Relaxed structures from a DFT study of these cases:
- a (001) superlattice of rock-salt MgO and ZnO; 2 and 2 cation planes in turn, stress-free
- wurtzite ZnO; stress-free

They can include metastable forms, forms that only their symmetry keeps from distorting, and reference structures, such as a clean host or a free molecule. Many lattices were held, and may come from another functional. Learned potentials proposed many of the starting structures, and made any amorphous part.

A crystal, started in the rock salt structure (MgZnO2), relaxed in PBEsol with the lattice free:
{"group": "P4/nmm", "origin": 2, "cell": {"a": 3.001, "c": 8.47}, "sites": [["Mg", "2c", 0.25, 0.25, 0.3739], ["O", "2c", 0.25, 0.25, 0.1264], ["O", "2c", 0.25, 0.25, 0.6226], ["Zn", "2c", 0.25, 0.25, 0.875]]}

A crystal, started in the rock salt structure (MgZnO2), relaxed in r2SCAN+rVV10 with the lattice free:
{"group": "P4/nmm", "origin": 2, "cell": {"a": 2.989, "c": 8.448}, "sites": [["Mg", "2c", 0.25, 0.25, 0.3747], ["O", "2c", 0.25, 0.25, 0.1274], ["O", "2c", 0.25, 0.25, 0.6221], ["Zn", "2c", 0.25, 0.25, 0.8746]]}

A crystal, started in the rock salt structure (MgZnO2), relaxed in LDA with the lattice free:
{"group": "P4/nmm", "origin": 2, "cell": {"a": 2.966, "c": 8.372}, "sites": [["Mg", "2c", 0.25, 0.25, 0.374], ["O", "2c", 0.25, 0.25, 0.1263], ["O", "2c", 0.25, 0.25, 0.6226], ["Zn", "2c", 0.25, 0.25, 0.8747]]}
